First-principles data

ωB97M-V/C-PCM//B3LYP-D4 run on the aqueous cleavage of the Al-O bond of Al(OH)2(H2O)-OSi(OH)3 (a cluster model of a silicate of Al) by HBr, 3 further explicit waters, etchant at 1 mol/L, its parts already together, a path on which the metal first binds the new group (remark: this method missed its lab check; the metal has fewer neighbors than in many solids, so may react far more easily than its film; the metal may hold too few waters; ωB97M-V's barriers on metals are below measured ones; forms with a further bridge, which can be much lower, were left out) finished: Gibbs free energy barrier at 25 °C (largest rise from the reactants or any preceding minimum) = 50.7 kJ/mol, log10(k_Eyring/s⁻¹) per bond at 25 °C with 1 mol/L pre-associated etchant = 3.9